Task: estimate the DFT-PBEsol result for tetragonal ZrPCl in P-4m2 (external pressure of 0.5 GPa).
Answer: atomic volume 20.7 Å^3/atom

Q: What does revPBE give for rhombohedral barium metatitanate (uniaxial strain ε = +3% along [0001]) (remark: doubtful)?
A: The reciprocal of the direction-averaged inverse hole effective mass is 1.241 m_e.

Q: What does DFT-PBEsol give for monoclinic LiAgF4 in P2_1/c (external pressure of 5 GPa) (remark: doubtful)?
A: The electron effective mass m* is 5.10 m_e.

Q: What does DFT-PBE give for orthorhombic B3N2As in Imm2?
A: The electronic density of states near the Fermi level (within about 0.2 eV) is 0.010 states/eV per atom.

Task: estimate the DFT (LDA) result for monoclinic ordered Sn0.25Si0.75O2 in C2.
Answer: calculated VBM–CBM gap 3.51 eV

Q: What does r2SCAN+D3(BJ)-ATM give for monoclinic MgHfSi2O7 in C2?
A: The reciprocal of the direction-averaged inverse hole effective mass is 2.516 m_e.

Task: estimate the SevenNet-l3i5 (machine-learned potential) result for NiCo2SiGe in P-6m2 (-3% biaxial strain in the (0001) plane).
Answer: strain energy 18.91 meV atom⁻¹ and average in-plane stress (tensile positive) -8.561 GPa

Task: estimate the DFT (LDA) result for rhombohedral Ti2CN in R-3m.
Answer: electronic density of states near the Fermi level (within about 0.2 eV) 0.316 states/eV per atom and mean magnitude of the group velocity on the Fermi surface 6.187 10⁵ m/s